Calculated properties

## AlN (000-1) surface, 2×2, Al adatoms, otherwise adsorbate-free, reaction Al(CH3)3(g) → Al(CH3)2* + CH3* (dissociative adsorption; Al(CH3)2 goes to the N rest atom and CH3 to the Al adatom) at an adatom and the nearest rest atom (bare Al and bare N), slab model with a 1.00 nm² lateral cell
r²SCAN+rVV10 results
d(Al–N) at the TS (bond formed): 1.91 Å
d(C–Al) at the TS (bond formed): 2.21 Å
transition-state interatomic distance of the Al–C bond broken in the reaction: 2.17 Å
lower bound on the imaginary mode frequency at the first-order saddle point: 365 cm-1